compound & case & theory & remark & free energy difference at 25 °C between the two points that fix the ωB97M-V barrier (upper minus lower) [kJ/mol] \\
\hline
aqueous cleavage of the Hf-O bond of Hf(OH)3-OY(OH)2(H2O) (a cluster model of doped or mixed HfO2) by water & hydrolysis in pure water, 3 additional explicit water molecules & B3LYP-D4/C-PCM & this method missed its lab check; the metal has fewer neighbors than in many solids, so may react far more easily than its film; the metal may hold too few waters; ωB97M-V's barriers on metals are below measured ones; forms with a further bridge, which can be much lower, were left out & 43.0 \\
the aqueous cleavage of the Si-O bond of Si(OH)2-O in the ring Si(OH)2O(SiH2O)4 (a cluster model of SiO2) by water (helped by NH3) & 3 further explicit waters, etchant at 1 mol/L, associative path & B3LYP-D4/C-PCM & this method missed its lab check & 58.1 \\
aqueous reaction between the OH⁻ anion and Si(SiH3)3-H (a cluster analogue of silicon) that breaks the Si–H bond & microsolvated with 1 extra H2O, 1 mol·L⁻¹ etchant, associative (via adduct) & B3LYP-D4/C-PCM & this method missed its lab check; with so few waters the barrier may be far off & 69.2 \\
HF2⁻-induced splitting of Ge(SiH3)(OH)F-SiH3 (SiGe model cluster) at its Ge–Si bond under aqueous conditions & associative attack at 1 molar etchant, with 3 more water molecules included explicitly & B3LYP-D4/C-PCM & this method missed its lab check; ωB97M-V's barriers for Ge and SiGe are far above those from measured etch rates & 158.5 \\
aqueous cleavage of the Si-N bond of Si(OSi(OH)3)(OH)2-NHSiH3 (a cluster model of nitride with silica on it) by HF with H3PO4 & associative mechanism, 3 additional explicit waters, preformed etchant complex at 1 mol/L & B3LYP-D4/C-PCM & this method missed its lab check; ωB97M-V's Si-N barriers are far below those from measured etch rates & 16.1 \\
the aqueous cleavage of the Si-O bond of Si(OH)2F-OSi(OH)3 (a cluster model of SiO2) by H3PO4 & 2 further explicit waters, etchant at 1 mol/L, associative path & B3LYP-D4/C-PCM & this method missed its lab check & 59.5 \\
aqueous cleavage of the Si-O bond of Si(OH)2-O in the ring Si(OH)2O(SiH2O)3 (a cluster model of SiO2) by F⁻ with NH4⁺ & associative mechanism, 3 additional explicit waters, preformed etchant complex at 1 mol/L & B3LYP-D4/C-PCM & this method missed its lab check & 70.0 \\
the aqueous cleavage of the Cd-Se bond of Cd(OH)(H2O)2-SeH (a cluster model of CdSe) by H3PO4 & 3 further explicit waters, etchant at 1 mol/L, direct path with no adduct & B3LYP-D4/C-PCM & this method missed its lab check; the metal has fewer neighbors than in many solids, so may react far more easily than its film; the metal may hold too few waters; ωB97M-V's barriers on metals are below measured ones & 62.3 \\
HF2⁻-induced splitting of Ga(OH)F(H2O)-NHGa(OH)2(H2O) (GaN model cluster) at its Ga–N bond under aqueous conditions & 3 added explicit waters, c(etchant) = 1 mol/L, via initial addition of the new group to the metal & B3LYP-D4/C-PCM & this method missed its lab check; the metal has fewer neighbors than in many solids, so may react far more easily than its film; the metal may hold too few waters; ωB97M-V's barriers on metals are below measured ones; forms with a further bridge, which can be much lower, were left out & 61.7 \\
the aqueous oxidation of the Ge-Ge bond of GeH2(OH)-GeH3 (a cluster model of germanium) by H2SO5 & 3 further explicit waters, etchant at 1 mol/L, its parts already together, multistep oxidation & B3LYP-D4/C-PCM & this method missed its lab check; B3LYP-D4 and ωB97M-V disagree, so the saddle may be misplaced; ωB97M-V's barriers for Ge and SiGe are far above those from measured etch rates & 79.0 \\
H2SO5-induced oxidation in water of the Si–Ge linkage in a Si(GeH3)(OH)2–GeH3 cluster representing SiGe & microsolvated by 3 additional waters, 1 M etchant with its components preassociated, oxidation via a stepwise route & B3LYP-D4/C-PCM & this method missed its lab check; ωB97M-V's barriers for Ge and SiGe are far above those from measured etch rates & 63.7 \\
H3O⁺-assisted Si–O bond scission by HF in the titanium silicate cluster Si(OH)3-OTi(OH)3 in water & associative mechanism, 3 additional explicit waters, preformed etchant complex at 1 mol/L & B3LYP-D4/C-PCM & this method missed its lab check; the metal has fewer neighbors than in many solids, so may react far more easily than its film; the metal may hold too few waters; forms with a further bridge, which can be much lower, were left out & 42.4 \\
HF-mediated aqueous cleavage of the Si-O bond, deposited-SiO2 cluster model Si(OH)3-OC(O)CH3 & associative attack at 1 molar etchant, with 3 more water molecules included explicitly & B3LYP-D4/C-PCM & this method missed its lab check & 41.1 \\
wet-etch step in which H3PO4 in water breaks the Ga-P bond of the GaP cluster model Ga(OH)2(H2O)-PH2 & 6 added explicit waters, c(etchant) = 1 mol/L, via initial addition of the new group to the metal & B3LYP-D4/C-PCM & this method missed its lab check; the metal has fewer neighbors than in many solids, so may react far more easily than its film; the metal may hold too few waters; ωB97M-V's barriers on metals are below measured ones & 62.2 \\
wet-etch step in which aqueous H2O2 breaks the Nb-O bond of the Nb2O5 cluster model NbO(OH)2-ONbO(OH)2 while keeping its own O-O bond & 3 added explicit waters, c(etchant) = 1 mol/L, via initial addition of the new group to the metal & B3LYP-D4/C-PCM & this method missed its lab check; another path, with a much lower barrier, may be taken instead; rough, as its top isn't a saddle; the metal has fewer neighbors than in many solids, so may react far more easily than its film; the metal may hold too few waters; ωB97M-V's barriers on metals are below measured ones; forms with a further bridge, which can be much lower, were left out & 32.8 \\
HF2⁻-induced splitting of Ga(OH)2(H2O)-OGa(OH)2(H2O) (Ga2O3 model cluster) at its Ga–O bond under aqueous conditions & 3 added explicit waters, c(etchant) = 1 mol/L, via initial addition of the new group to the metal & B3LYP-D4/C-PCM & this method missed its lab check; the metal has fewer neighbors than in many solids, so may react far more easily than its film; the metal may hold too few waters; ωB97M-V's barriers on metals are below measured ones; forms with a further bridge, which can be much lower, were left out & 17.4 \\